Calculations on ZnBe3Se4 (No. 160) with Boltzmann equation in r2SCAN yield an off-diagonal share of the lattice thermal conductivity at 300 K from r2SCAN Boltzmann transport of 0.88 %, a lattice thermal conductivity anisotropy ratio κ_max/κ_min at 300 K (BTE, r2SCAN) of 1.74, a smallest eigenvalue of the κ_L tensor at 300 K (r2SCAN-BTE) of 18.28 W m-1 K-1, an average relative linewidth ⟨Γ/ω⟩ at 300 K from the r2SCAN phonon Boltzmann equation of 0.48 % and a r2SCAN direction-averaged lattice thermal conductivity κ_L at 300 K of 27.3 W m-1 K-1. With Boltzmann equation in r2SCAN, with Sb's mass set to 67.7, we obtain for SrSb (No. 189) (temperature: 300, mass of: Sb, mass: 67.7) an average frequency-normalised phonon broadening at 300 K from Boltzmann transport in r2SCAN with a modified mass for one element of 1.57 %, an off-diagonal share of the phonon thermal conductivity at 300 K from r2SCAN Boltzmann transport with one atomic species assigned a different mass of 6.49 %, a four-phonon contribution to the total scattering rate of heat-carrying phonons at 300 K with one element's mass modified (BTE, r2SCAN) of 6.9 % and a κ-weighted median phonon MFP at 300 K with mass substitution on one element (Boltzmann transport, r2SCAN meta-GGA) of 24.2 nm. Calculations on ScHf3N4 (Pm-3m) with r2SCAN, from the Fermi surface yield a direction-averaged plasma frequency of 8.01 eV. With r²SCAN, we obtain for Nb3Rh (No. 223) a current spin polarisation (positive for majority spin) of 0.00 %, a ħω_p (minimum over directions) of 3.84 eV, an intraband plasma frequency maximised over crystal directions of 3.84 eV, a ρλ product of 14.8 10⁻¹⁶ Ω m², a ρλ figure of merit along the optimum axis of 14.8 10⁻¹⁶ Ω m² and a ρ_0λ along the worst transport axis of 14.8 10⁻¹⁶ Ω m².